{"compound": "Pd9AuSn2", "space_group": "P4/mmm, #123", "system": "neutral palladium vacancy (V_Pd) (site 2 of 4), periodic cell with 24 atoms", "method": "HSE12s", "average DOS within approximately ±0.4 eV of the Fermi level [states/eV per atom]": 0.460}
{"compound": "Cd2SnSiAs4", "space_group": "I-42m", "system": "Ga substituting for Cd, 1 in 8", "method": "optB88-vdW", "average DOS within approximately ±0.4 eV of the Fermi level [states/eV per atom]": 0.147}
{"compound": "Nb2AlC MAX phase", "system": "tin-on-aluminum substitution (Sn_Al), with 25% tin", "method": "HSE06 hybrid DFT", "average DOS within approximately ±0.4 eV of the Fermi level [states/eV per atom]": 0.329}
{"compound": "La2Ir3RhGe4", "space_group": "P-4m2", "system": "neutral H interstitial, 30-atom cell", "method": "GAM", "average DOS within approximately ±0.4 eV of the Fermi level [states/eV per atom]": 0.599}
{"compound": "infinite-layer SrCuO2", "system": "scandium-on-strontium substitution (Sc_Sr), substituted fraction x = 1/8", "method": "r2SCAN meta-GGA", "average DOS within approximately ±0.4 eV of the Fermi level [states/eV per atom]": 0.170}
{"compound": "Hf2PdGe2", "space_group": "P4/mbm, #127", "method": "r2SCAN+D3(BJ)", "average DOS within approximately ±0.4 eV of the Fermi level [states/eV per atom]": 0.356}
{"compound": "Sn5Ge2Si3", "space_group": "Imm2", "method": "DFT (PBEsol)", "average DOS within approximately ±0.4 eV of the Fermi level [states/eV per atom]": 0.138}
{"compound": "Ta3S4", "space_group": "P6_3/m, #176", "system": "selenium-on-sulfur substitution (Se_S) (6-fold site), substituted fraction x = 1/16", "method": "WC", "average DOS within approximately ±0.4 eV of the Fermi level [states/eV per atom]": 0.400}
{"compound": "rhombohedral perovskite LaNiO3", "method": "TASK", "average DOS within approximately ±0.4 eV of the Fermi level [states/eV per atom]": 0.138, "DOS spin polarization near E_F [%]": 59.32, "maximum atom-resolved spin moment [μB]": 0.976}
{"compound": "WMn4Al", "space_group": "F-43m, #216", "system": "rhenium-on-manganese substitution (Re_Mn), substituted fraction x = 1/16", "method": "DFT (PBEsol)", "average DOS within approximately ±0.4 eV of the Fermi level [states/eV per atom]": 1.203, "DOS spin polarization near E_F [%]": 7.77, "maximum atom-resolved spin moment [μB]": 0.612}
{"compound": "Zr2S", "space_group": "P63/mmc", "system": "Sn substituting for Zr, 1 in 16", "method": "HSE06 hybrid DFT", "average DOS within approximately ±0.4 eV of the Fermi level [states/eV per atom]": 0.334}
{"compound": "TaNb2Rh3", "space_group": "P4/mmm", "method": "HSE06 hybrid DFT", "average DOS within approximately ±0.4 eV of the Fermi level [states/eV per atom]": 0.651}
{"compound": "WVS2Se2", "space_group": "P3m1", "system": "neutral S-on-W antisite (next to 6 Se), 36-atom cell", "method": "rVV10", "average DOS within approximately ±0.4 eV of the Fermi level [states/eV per atom]": 0.387, "DOS spin polarization near E_F [%]": -25.71, "net spin magnetic moment per cell [μB]": 5.053, "maximum atom-resolved spin moment [μB]": 0.789}
{"compound": "B2 PdIn", "system": "gallium-on-palladium substitution (Ga_Pd), substituted fraction x = 1/16", "method": "MS0", "average DOS within approximately ±0.4 eV of the Fermi level [states/eV per atom]": 0.327}
{"compound": "Fe2PdMnCo5", "space_group": "Cm", "method": "DFT (PBEsol)", "remark": "doubtful", "average DOS within approximately ±0.4 eV of the Fermi level [states/eV per atom]": 1.243, "DOS spin polarization near E_F [%]": -30.63, "maximum atom-resolved spin moment [μB]": 2.521, "enthalpy of mixing ΔH_mix from the C2/m end members Fe2PdMn6 and Fe2PdCo6 [meV/atom]": 10.12}
{"compound": "HfTaVSi6", "space_group": "P2, #3", "method": "MS-B86bl", "average DOS within approximately ±0.4 eV of the Fermi level [states/eV per atom]": 0.283}
{"compound": "Sc2PN", "space_group": "P4/mmm, #123", "method": "r2SCAN-L", "average DOS within approximately ±0.4 eV of the Fermi level [states/eV per atom]": 0.083, "enthalpy of mixing ΔH_mix from the Fm-3m end members ScN and ScP [meV/atom]": 411.1}
{"compound": "Pt7In", "space_group": "Fm-3m, #225", "system": "cadmium-on-indium substitution (Cd_In), substituted fraction x = 1/8", "method": "rev-vdW-DF2", "average DOS within approximately ±0.4 eV of the Fermi level [states/eV per atom]": 1.156}
{"compound": "BaCuGe3", "space_group": "I4mm, #107", "system": "lanthanum-on-barium substitution (La_Ba), substituted fraction x = 1/5", "method": "MS-B86bl", "average DOS within approximately ±0.4 eV of the Fermi level [states/eV per atom]": 0.285}
{"compound": "Ag2Zn5Al", "space_group": "I4/mmm", "system": "In substituting for Zn (next to 4 Ag, 2 Al and 6 Zn), 1 in 20", "method": "OFR2", "average DOS within approximately ±0.4 eV of the Fermi level [states/eV per atom]": 0.301}
{"compound": "Co5Al5Ga", "space_group": "Imm2, #44", "method": "DFT (PBEsol)", "average DOS within approximately ±0.4 eV of the Fermi level [states/eV per atom]": 0.470, "enthalpy of mixing ΔH_mix from the Immm end members Co5Ga6 and Co5Al6 [meV/atom]": -8.279}
{"compound": "HfTiMoNi", "space_group": "F-43m, #216", "system": "neutral molybdenum vacancy (V_Mo), periodic cell with 32 atoms", "method": "r2SCAN meta-GGA", "average DOS within approximately ±0.4 eV of the Fermi level [states/eV per atom]": 0.670}
{"compound": "Zr2TaNbTe8", "space_group": "P-3m1, #164", "method": "rVV10", "average DOS within approximately ±0.4 eV of the Fermi level [states/eV per atom]": 0.536}
{"compound": "VNi3", "space_group": "P6_3/mmc, #194", "method": "HSE06 hybrid DFT", "average DOS within approximately ±0.4 eV of the Fermi level [states/eV per atom]": 0.465, "shear modulus (VRH average) [GPa]": 103.5, "Hill-averaged Young's modulus [GPa]": 271.3, "stiffness matrix element C11 [GPa]": 421.8, "stiffness matrix element C12 [GPa]": 170.9, "stiffness matrix element C13 [GPa]": 136.4}